Calculated properties

| crystal | symmetry | system | functional | remark | result |
|---|---|---|---|---|---|
| oxidation of the Si-Si bond in the SiGe cluster model SiH2(OH)-Si(SiH3)(GeH3)2 by aqueous H2O2 | - | 3 further explicit waters, etchant at 1 mol/L, multistep oxidation | LC-ωPBE-D3(BJ)/SMD//B3LYP-D4 | this method missed its lab check; in ωB97M-V/SMD it lies below a neighboring minimum, so is no barrier from that side | G_rel of the 1st TS (Si–O formation with 2-fold H transfer, 25 °C, separated reactants as reference) 75.1 kJ/mol; ΔG(separated reactants → TS2) at 25 °C with 2 H transfers in TS2 74.2 kJ/mol |
| BiZr | Cmcm, #63 | r2SCAN structure, axes a < b < c | r2SCAN + Boltzmann transport with a constant mean free path | this method missed its lab check | weak-field ordinary Hall coefficient at 295 K with the magnetic field along the a axis -0.342 ×10⁻¹⁰ m³/C; weak-field ordinary Hall coefficient at 295 K with the magnetic field along the b axis 6.42 ×10⁻¹⁰ m³/C; ordinary weak-field Hall coefficient at 295 K with the field along the c axis (negative for electron-like carriers) 8.38 ×10⁻¹⁰ m³/C; direction-averaged initial slope dρ_H/dB of the ordinary Hall resistivity at 295 K (negative if electron-like) 4.82 ×10⁻¹⁰ m³/C |
| non-crystalline SiO2 | - | reaction Si-O + NH3 → Si-NH2 + H-O of one molecule with one Si-O bond, at one 1.63 Å bond picked for a low transition state, with the attacked Si bonded to 4 O, and the leaving O to 2 Si at an angle of 143° to the bond | r2SCAN+rVV10 | this method missed its lab check on reaction energies; a learned potential made the glass | reaction Gibbs energy at 25 °C and 1 bar partial pressure of each gas 0.17 eV; reaction Gibbs energy at 400 °C and 1 bar partial pressure of each gas 0.78 eV; reaction Gibbs energy at 900 °C and 1 bar partial pressure of each gas 1.53 eV |
| reaction Ru(C2H5)Cp(CO)2* → RuCp(CO)2* + C2H5* on Ru(0001) precovered with 7.5 NH per nm² | - | 1.59 nm² cell | harmonic transition-state theory on optB88-vdW//rev-vdW-DF2 | the same calculation in rev-vdW-DF2 missed its lab check on clean surfaces' barriers; may be too fast, as any rise to the separated fragments isn't counted | log10(k1/s⁻¹), forward step, T = 200 °C 3.0; log10(k1/s⁻¹), forward step, T = 300 °C 4.7; log10(k1/s⁻¹), forward step, T = 400 °C 5.9; log10 of the probability of reaction per impinging gas molecule at 300 °C, provided the layer does not block it -0.1 |